Simulation summary

DD-r2SCANH with spin-orbit coupling run on Cs₂In₂O₃ [R32, #155] finished: excess of the least direct gap over the band gap by DD-r2SCANH = 0.00 eV
DD-r2SCANH with spin-orbit coupling run on CdHfN₂ [P3m1, #156] finished: excess of the least direct gap over the band gap by DD-r2SCANH = 0.00 eV
DD-r2SCANH with spin-orbit coupling run on BaMg₂BiSb [P3m1, #156] finished: excess of the least direct gap over the band gap by DD-r2SCANH = 0.36 eV
DD-r2SCANH with spin-orbit coupling run on colquiriite-type LiSrAlF₆ finished: excess of the least direct gap over the band gap by DD-r2SCANH = 0.03 eV
DD-r2SCANH with spin-orbit coupling run on CuGaSi₂As₄ [I-4, #82] finished: excess of the least direct gap over the band gap by DD-r2SCANH = 0.22 eV
DD-r2SCANH with spin-orbit coupling run on CsRu(CN)₃ [P4bm, #100] finished: excess of the least direct gap over the band gap by DD-r2SCANH = 0.00 eV